First-principles data

compound & space group & method & remark & formation energy from the elements [eV/atom] \\
\hline
calcium gallium antimonide (Ca3Ga2Sb4) & C2/c & MACE-MPA-0 (machine-learned potential) & - & -0.64 \\
lead sulfide (Pb6S5) & C2/m & r²SCAN & - & -0.53 \\
ordered In0.8Ga0.2P0.6As0.4 & R3m & r2SCAN+D3(BJ)-ATM+SOC & doubtful: it includes the strain energy of another functional's geometry & -0.35 \\
intermetallic NbTiZnIn & P4mm & HSE & - & -0.14 \\
Al5AsN2P2 & I-4m2 & mBEEF & - & -0.83 \\
CHfOZr & P4/mmm & r²SCAN & - & -1.86 \\
intermetallic Mn3Fe5 & R32 & PET-OMat-S (machine-learned potential) & - & 0.09 \\
Ba4AgZn & P4/mmm & GGA-PBEsol & - & -0.13 \\
intermetallic TiIrPtNi & Pmmm & MACE-MPA-0 (machine-learned potential) & - & -0.72 \\
intermetallic ScCu2 & P6/mmm & GGA-PBEsol & - & -0.19 \\
lutetium tungsten nitride (LuWN3) & P21/m & GGA-PBEsol & - & -1.05 \\
yttrium carbide (Y3C2) & R-3m & optB88-vdW & - & -0.45 \\
Zr2NiSb & Amm2 & GGA-PBEsol & - & -0.59 \\
ordered GeS0.5Se0.5 & I41/amd & optB88-vdW & - & -0.34 \\
AlCOSc & P63mc & vdW-DF2 & - & -2.02 \\
SrMnIrAs2 & F222 & LDA & doubtful: it includes the strain energy of another functional's geometry & -0.59 \\